Calculations on BaAu2 (P6/mmm) with r2SCAN meta-GGA yield a bulk modulus of 51 GPa.
With r2SCAN meta-GGA, we obtain for the (211) cubic Sc3In surface a surface energy of 1.38 J/m².
With r2SCAN+rVV10, we obtain for SnTe3 (P4/mmm) a bulk modulus of 50 GPa.
Calculations on La3ZnSi3 (Cmcm) with r2SCAN, from the optical spectrum yield a plasma energy of the free electrons of 1.89 eV.
Calculations on BiInTe (Pbam) with HSE06 hybrid DFT yield a calculated band gap of 0.75 eV.
Calculations on KNaMnO2 (C2/c) with r2SCAN+U yield a volume of 17.7 Å³ per atom.
Calculations on ZrNb2C2 (R-3m) (spin-orbit: if heavy) with r2SCAN meta-GGA yield a resistivity at 300 K of a square wire 8 nm wide in r2SCAN, with any correction for spin-orbit coupling of 40.3 μΩ cm.
Calculations on La6WO12 (R-3) with Boltzmann equation in r2SCAN yield a share of the lattice thermal conductivity that is tunnelling between modes at 300 K by the Boltzmann equation in r2SCAN of 11.78 %, a ratio of the lattice thermal conductivity in r2SCAN at 300 K in the best direction to that in the worst of 1.32, a lattice thermal conductivity in r2SCAN at 300 K in the worst direction of 3.26 W/(m K), a mean width of the phonons, as a share of their frequency, in r2SCAN at 300 K of 2.8 % and a mean lattice thermal conductivity at 300 K by the Boltzmann equation in r2SCAN of 3.62 W/(m K).
Calculations on Ca2Nb2O7 (P-31m) with r2SCAN meta-GGA yield a shear modulus of 24 GPa and a Young's modulus of 66 GPa.
With r2SCAN meta-GGA, we obtain for Cu2HfSe3 (C2/m) a bulk modulus of 54 GPa.
With optB86b-vdW, we obtain for SbTe2 (P-3m1) a volume of 31.7 Å³ per atom.
With DD-r2SCANH with spin-orbit coupling, we obtain for Nb2O2(Se2O5)(SeO3)2 (Pc) an excess of the least direct gap over the band gap by DD-r2SCANH of 0.02 eV.
Calculations on CaAlSiH (P3m1) with r2SCAN+rVV10 yield a calculated band gap of 0.60 eV.
With r2SCAN meta-GGA, we obtain for Ga2AlN3 (Imm2) a lattice thermal conductivity in its best direction at 300 K by the Boltzmann equation in r2SCAN of 149.66 W/(m K).
With HSE06 hybrid DFT, we obtain for Sc2(CN2)3 (R-3c) a lattice thermal conductivity in its best direction at 300 K by the Boltzmann equation in HSE06 of 7.27 W/(m K).
Calculations on antifluorite Be2C with r2SCAN meta-GGA yield a formation energy of -0.28 eV per atom. Measurements on it find a formation enthalpy of -117.2 kJ/mol, or -0.4049 eV/atom (298 K).
Calculations on ordered Zr0.8Ti0.2N (I4/m) with r2SCAN meta-GGA yield a shear modulus of 159 GPa and a Young's modulus of 396 GPa.
Calculations on the (010) surface of CaBi4S7 (Cm) with r2SCAN+rVV10 yield a surface energy of 0.68 J/m².
With r2SCAN+rVV10, we obtain for the (010) Li2CdI4 surface (Pnma) a surface energy of 0.24 J/m².
Calculations on Tl2AlF5 (P4/mmm) with r2SCAN+rVV10 yield a formation energy of -2.94 eV per atom.
With r2SCAN+rVV10, we obtain for the (210) CaAc2Ge2 surface (P4/mbm) a surface energy of 1.18 J/m².
With Boltzmann equation in r2SCAN, we obtain for ordered Ga0.5Al0.5N (P3m1) a mean lattice thermal conductivity at 300 K by the Boltzmann equation in r2SCAN of 186.33 W/(m K), a lattice thermal conductivity in its worst direction at 300 K by the Boltzmann equation in r2SCAN of 132.65 W/(m K), a ratio of the best direction's lattice thermal conductivity to the worst's at 300 K by the Boltzmann equation in r2SCAN of 1.61, a mean width of the phonons, as a share of their frequency, at 300 K by the Boltzmann equation in r2SCAN of 0.31 % and a share of the lattice thermal conductivity that is tunnelling between modes at 300 K by the Boltzmann equation in r2SCAN of 0.03 %.
With isotropic Eliashberg theory in PBEsol, we obtain for Sc3Se2S2 (C2/m) a superconducting temperature by isotropic Eliashberg theory of 0.0 K.
With r2SCAN meta-GGA, we obtain for Zr6ON2 (Pnnm) a bulk modulus of 164 GPa.